Calculated properties

bare Mo(110) slab, F atom (bonded to H, and to Mo of the surface) of intact adsorbed HF, coverage = 0.89/nm2 | r2SCAN+rVV10 (remark: at best metastable, as a reacted form is lower) | interatomic distance between bonded F and H atoms 0.96 angstrom | r(F_ads–Mo_surf) 2.40 angstrom | z − z(top heavy atom of the adsorbate-free surface) 2.4 angstrom
F on O's site in amorphous Ga-Zn oxide (Ga:Zn = 1:5), at an O site originally bonded to Ga at 1.84 Å, Zn at 1.96 Å, Zn at 2.06 Å, Zn at 2.15 Å, Fermi level at the conduction band minimum, against ½F2 and ½O2 | HSE06 (relaxed in HSE06) (remark: a learned potential made the glass; not checked against measurements; one site in one model) | E_f (q = +1) -0.24 eV
bare (010) surface of NiSi (space group Pnma, b < a and b < c), C atom (bonded to 3 H and N; one of 3 alike) of intact adsorbed AlH3(NMe3), coverage = 0.89/nm2 | r2SCAN+rVV10 (remark: the thin slab distorts; the surface is metastable, as it has a lower form; at best metastable, as a reacted form is lower) | interatomic distance between bonded C and H atoms 1.09 angstrom | interatomic distance between bonded C and N atoms 1.48 angstrom | z − z(top heavy atom of the adsorbate-free surface) 3.9 angstrom
amorphous In-Ga-O with In:Ga = 1:1, O atom (bonded to 1 In and 2 Ga; 1.79 Å from the defect) at interstitial H (charge +1; as a hydroxyl; nearest metals Ga at 2.4 Å, In at 2.7 Å, In at 2.8 Å, Ga at 3.1 Å and Ga at 3.3 Å) | LAK on r2SCAN geometries (remark: such values missed their lab check; a learned potential made the glass) | ¹⁷O QCC (C_Q) 4.00 MHz